Calculated properties

Task: estimate the PBEsol result for a substitutional B impurity at the C site in Si<sub>11</sub>C (space group P3m1) (substituted fraction x = 1/4).
Answer: ΔE<sub>sub</sub> -1.15 eV

Q: What does r2SCAN give for Bi<sub>4</sub>SO<sub>3</sub>Te<sub>2</sub> (space group C222) (remark: doubtful: the cell and its end members may not have kept one structure)?
A: The alloy formation enthalpy from the I4/mmm parent compounds Bi<sub>2</sub>O<sub>2</sub>Te and Bi<sub>2</sub>S<sub>2</sub>Te is 93.79 meV/atom.

Q: What does LDA give for a substitutional As impurity at the S site (site 1 of 3) in ordered GeS<sub>0.5</sub>Se<sub>0.5</sub> (space group P3m1) (substituted fraction x = 1/12)?
A: The calculated E<sub>gap</sub> (HOMO-LUMO) is 0.000 eV.

Q: What does r2SCAN+SOC give for a substitutional Sn impurity at the Ir site in Ir<sub>3</sub>Ca<sub>5</sub>O<sub>12</sub> (space group P-62m) (substituted fraction x = 1/6)?
A: The DOS near E<sub>F</sub> (about ±0.4 eV) is 0.369 states/eV per atom.